DFT results

Al interstitial inside the layer of free-standing monolayer 2H-WSe2 by rev-vdW-DF2 → favoured charge state q for E_F in the middle of the gap 0.00 e
O_ad on free-standing ML 2H-WS2 by rev-vdW-DF2 → favoured charge state q for E_F in the middle of the gap 0.00 e
W_ad on free-standing ML 2H-MoSe2 by HSE → favoured charge state q for E_F in the middle of the gap 0.00 e, maximum stable charge state 1 e, q_min (stable charge states) -1 e
a vacancy of B beside a vacancy of N in free-standing monolayer h-BN by HSE → favoured charge state q for E_F in the middle of the gap 0.00 e, maximum stable charge state 0.00 e, q_min (stable charge states) -1 e
Pd_ad on free-standing ML 2H-MoTe2 by dielectric-dependent range-separated hybrid r²SCAN → favoured charge state q for E_F in the middle of the gap 0.00 e, lone stable charge state 0.00 e
Hf_Mo–H_ad defect pair in a free-standing trigonal-prismatic (2H) MoS2 monolayer by dielectric-dependent range-separated hybrid r²SCAN → favoured charge state q for E_F in the middle of the gap -1 e, maximum stable charge state 1 e, q_min (stable charge states) -1 e